First-principles data

single-atom Ga on a free-standing graphene monolayer with a C divacancy, in its adsorbed configuration / r²SCAN+rVV10 (remark: the spin state depends on the k-mesh) / atomic moment of gallium by Hirshfeld analysis 0.00 μB / spin moment of the whole cell (N↑ − N↓) 0 μB